DFT results

crystal & system & method & result \\
\hline
[Cu(C2F3O2)(H2O)3]⁰(aq) & distorted tetrahedral, singlet, ligand bound by 1 carboxyl O; ligand, in any protonation state: trifluoroacetate & ωB97M-V/SMD//B3LYP-D4 with no outer waters & Wiberg bond order from Cu to the ligand's carboxyl O 0.17; lowest Wiberg bond order from Cu to water 0.07; highest Wiberg bond order from Cu to water 0.13 \\
[Cu(C3H6NO3)(H2O)4]⁺ dissolved in water & octahedral, doublet, ligand bound by 1 amine N and 1 carboxyl O, protonated at alcohol O; ligand, in any protonation state: L-serinate & ωB97M-V/SMD//B3LYP-D4 with no outer waters & Wiberg bond order from Cu to the ligand's carboxyl O 0.24; Wiberg bond order from Cu to the ligand's amine N 0.26; lowest Wiberg bond order from Cu to water 0.06; highest Wiberg bond order from Cu to water 0.15 \\